triclinic LiAgIn2Se3Te (space group P1, No. 1) by vdW-DF-cx -> formation energy -0.54 eV/atom
tetragonal HfZrCO (space group P4/mmm, No. 123) by OFR2 -> density of states within about 0.2 eV of the Fermi level 0.355 states/eV per atom, mean Fermi velocity 7.555 10⁵ m/s
monoclinic Zr4Si3Ge (space group Pm, No. 6) by PET-MAD-S 1.6 (machine-learned potential) -> shear modulus (Hill average) 82.87 GPa, Young's modulus (Hill average) 203.5 GPa, highest zone-centre vibration of the computed cell 379.9 cm⁻¹, energy of mixing from ZrSi and ZrGe in the Pnma structure 6.658 meV/atom, Poisson's ratio (Hill average) 0.228, longitudinal speed of sound in a polycrystal 6.246 km/s
Sc2Tl2SSe3 (space group P3m1) by hybrid DFT (HSE06) -> calculated smallest direct gap 2.219 eV
orthorhombic Hg7Cu (space group Fmmm, No. 69), fixed Ag7Cu cell by DFT (PBEsol) (remark: doubtful) -> density of states within about 0.2 eV of the Fermi level 0.347 states/eV per atom
orthorhombic TaWMo2As4 (space group Amm2, No. 38) by HSEsol+SOC -> calculated band gap 0.00 eV
tetragonal CsLiMnTe2 (space group I-4m2, No. 119), ε_biax = -1.6% in the (001) plane by hybrid DFT (HSE06) (remark: not the ground state) -> largest spin moment on one atom 4.636 μB, energy relative to the unstrained cell 2.328 meV/atom, mean in-plane stress, positive in tension -0.710 GPa
ZrV2S3Se3 (space group P3m1) by rVV10 -> density of states within about 0.2 eV of the Fermi level 0.519 states/eV per atom, spin polarisation near the Fermi level 73.95 %, largest spin moment on one atom 1.173 μB